O/TiN(100) at a coverage of 11.2 atoms/nm² on the initially bare surface, recoil ejection of O from the surface, single trajectory, topmost O bonded to 2 Ti atoms of the slab and given 10.04 eV of kinetic energy along the outward normal, 0.71 nm² supercell, T = 0 K | r2SCAN molecular dynamics | greatest force pulling the O back: 5.74 eV/Å | rise of the O at the greatest force: 0.89 Å | angle of its flight from the normal (as the O comes clear): 34 degrees | kinetic energy of its lateral motion (as the O comes clear): 0.28 eV | kinetic energy of the slab (as the O comes clear): 0.68 eV | largest displacement in the slab (as the O comes clear): 0.32 Å
O-modified W(110) (14.2 O nm⁻² added to the bare surface), recoil ejection of O from the surface, single trajectory, topmost O bonded to 3 W atoms of the slab and given 7.217 eV of kinetic energy along the outward normal, 0.85 nm² supercell, T = 0 K | r2SCAN molecular dynamics | greatest force pulling the O back: 6.11 eV/Å | rise of the O at the greatest force: 0.71 Å | angle of its flight from the normal (as the O comes clear): 15 degrees | kinetic energy of its lateral motion (as the O comes clear): 0.02 eV | kinetic energy of the slab (as the O comes clear): 0.12 eV | largest displacement in the slab (as the O comes clear): 0.17 Å